Computed values

When an atomically thin sheet of 3R-NbS2 (5 ML) is calculated with RPBE, the DOS near E_F (about ±0.2 eV) is 0.865 states/eV per atom.
We ran GGA-PBE on GeSiTi2 in C2/m and found that its DOS near E_F (about ±0.2 eV) is 0.521 states/eV per atom.
We ran GGA-PBE on a (10-10) slab of hcp Y in P63/mmc (d_slab = 9.3 Å) and found that its DOS near E_F (about ±0.2 eV) is 1.964 states/eV per atom.
When a (1 1 0) slab of BrN3SnTi2 in P4/mmm (d_slab = 6.5 Å) is calculated with GGA-PBE, the DOS near E_F (about ±0.2 eV) is 0.311 states/eV per atom.
When a (11-20) slab of Al6CuNi2Pt in P3m1 (d_slab = 8.2 Å) is calculated with r²SCAN+rVV10, the DOS near E_F (about ±0.2 eV) is 0.365 states/eV per atom.
When SbTaSe4 in Cm is calculated with r²SCAN, the DOS near E_F (about ±0.2 eV) is 0.283 states/eV per atom.
When a (100) film of TiMoSi2 (about 8 Å thick (on the ordered crystal's own axes), with Hf for the outermost Ti) is calculated with r²SCAN, the DOS near E_F (about ±0.2 eV) is 0.571 states/eV per atom.
When a (1 0 0) slab of PdSi2Ti in Pmn21 (d_slab = 9.8 Å) is calculated with GGA-PBEsol, the DOS near E_F (about ±0.2 eV) is 0.462 states/eV per atom.
We ran GGA-PBE on a (11-20) slab of δ-NW in P-6m2 (d_slab = 4.3 Å) and found that its DOS near E_F (about ±0.2 eV) is 0.672 states/eV per atom.
When a (1 0 1) slab of LaMn2Si2 in I4/mmm (d_slab = 7.5 Å) is calculated with GGA-PBE, the DOS near E_F (about ±0.2 eV) is 0.831 states/eV per atom, the spin polarisation in the vicinity of the Fermi level is -5.02 % and the maximum local spin moment is 2.800 Bohr magnetons.
We ran GGA-PBE on a slab cut parallel to the (111) plane of AlZr3 (~8 Å thick, outermost Al replaced by Tl) and found that its DOS near E_F (about ±0.2 eV) is 1.692 states/eV per atom.
When a (1 1 0) slab of Co2PdPt in Pmmm (d_slab = 4.4 Å) is calculated with GGA-PBE, the DOS near E_F (about ±0.2 eV) is 1.370 states/eV per atom, the spin polarisation in the vicinity of the Fermi level is -71.32 % and the maximum local spin moment is 2.010 Bohr magnetons.